Computed values

Crystal	Symmetry	Case	Method	Remark	Result
A15 Nb3Sn	-	vanadium dopant on a Sn site, 1/8 substitution	r²SCAN+SOC	-	energy of substitution 0.60 eV
SrVZnF6	P312	neutral Cu interstitial, 27-atom cell, from the pure elements	HSE	doubtful: it includes the strain energy of another functional's geometry	formation enthalpy 4.03 eV
Nb6CN2	-	slab model of the (10-10) surface, thickness t ≈ 9 Å (ordered-cell indices), Ta substitution at the outermost Nb sites	HSE	-	vacuum work function 3.73 eV
Sc5RhAg4	P4/mmm	Ti substituting for Sc (next to 8 Ag), 1 in 20	r²SCAN	-	energy of substitution 0.84 eV
monoclinic Y6BS5	C2/m, #12	-	r²SCAN+SOC	-	mean density of states in a window of roughly ±0.4 eV centred on E_F 0.314 states/eV per atom
monoclinic NaAlP2Se6	C2, #5	nanosheet, 1-layer-thick film	LDA	doubtful: it includes the strain energy of another functional's geometry	ΔE_f -0.45 eV per atom
cubic Ir3In7	Im-3m, #229	Ru dopant on an Ir site, 1/12 substitution	HSE	-	calculated energy gap between occupied and unoccupied states 0.000 eV
monoclinic Sr2LiAg3Al2Se8	P2, #3	-	GGA-PBEsol	-	volume per atom 23.7 Å3/atom
K3Na3Bi2	P3m1	-	PET-OMat-S (machine-learned potential)	-	elastic stiffness c44 5.76 GPa; ν_H 0.259; polycrystalline longitudinal sound velocity 2.622 km s⁻¹; polycrystalline transverse sound velocity 1.495 km s⁻¹; θ_D from elastic constants 146.1 K
tetragonal Ti2NbWCo2	I4/mmm, #139	-	SevenNet-0 (machine-learned potential)	-	volume per atom 14.6 Å3/atom
rhombohedral Ba2CaAu	R3m, #160	Rb dopant on a Ba site (12-fold site), 12.5% Rb substitution	GGA-PBEsol	-	mean density of states in a window of roughly ±0.4 eV centred on E_F 1.042 states/eV per atom
Na2HgSe2	I4/mmm	(110) surface, 9.0 Å film	HSE	-	calculated E_g^dir 2.475 eV
monoclinic Pb8S3Se3Te2	Pm, #6	-	HSE	-	calculated widest band gap in the vicinity of the Fermi level 0.899 eV; calculated energy gap between occupied and unoccupied states 0.899 eV
orthorhombic ordered Zr0.5Ti1.5N	Amm2, #38	(010) slab, film 10.4 angstroms in thickness	MS1	-	mean density of states in a window of roughly ±0.2 eV centred on E_F 0.706 states/eV per atom
rhombohedral Au2Cu3	R-3m, #166	-	r²SCAN+SOC	-	mean density of states in a window of roughly ±0.4 eV centred on E_F 0.291 states/eV per atom
Ti2AlN	P63/mmc	-	BEEF-vdW	-	mean density of states in a window of roughly ±0.4 eV centred on E_F 0.458 states/eV per atom